Calculated properties

* Ni2Pd4Pt3 in C2/m: DFT-r2SCAN shortest Ni–Pt distance 2.61 Å, shortest Ni–Pd distance 2.67 Å, shortest Pd–Pt distance 2.68 Å, NN Pt–Pt separation 2.68 Å
* NH4OsCl6 in P-1: r²SCAN+rVV10 shortest N–H distance 1.03 Å, shortest Os–Cl distance 2.29 Å
* RuRhP in Pnma: DFT-r2SCAN optical reflectivity R at 450 nm 50 %, optical reflectivity R at 550 nm 49 %, optical reflectivity R at 633 nm 46 %, optical reflectivity R at 650 nm 46 %
* SrCuGa4 in Cmcm: DFT-r2SCAN unscreened intraband plasma energy 5.46 eV, lowest principal unscreened plasma frequency 5.03 eV, lowest bulk plasmon energy 13.29 eV, Q_LSP (−ε′/ε″) at 633 nm 0.79, absorptance averaged over the solar spectrum in the opaque limit 26 %, visible light transmittance of a 10 nm film 17 %
* Na4DySc3Te8 in R-3m: r²SCAN+rVV10 shifted to the HSE06 gap refractive index in the long-wavelength limit 2.76, high-frequency dielectric constant 7.60, refractive index at 589 nm 3.49, optical birefringence (λ → ∞) 0.262, birefringence at 589 nm 0.850, E_onset (direct absorption, α = 1/μm) 2.11 eV
* C4H5ErN2O7S in P2_1/c: r²SCAN+rVV10 (remark: 4f levels left out) computed band gap 3.94 eV
* Ca3Pt2Zn2As4 in P-3m1: DFT-r2SCAN number of 5d electrons per platinum atom in filled states 9.2, Pt 5d-band center vs. EF (occupied states) -3.24 eV, number of 3d electrons per zinc atom in filled states 10, Zn 3d-band center vs. EF (occupied states) -7.17 eV, number of 4s electrons per arsenic atom in filled states 1.7, As 4s-band center vs. EF (occupied states) -11.11 eV
* TaNbVO6 in P-31c: r²SCAN+U ab-plane hole mass 8.3 mₑ, hole mass parallel to the c-axis 11 mₑ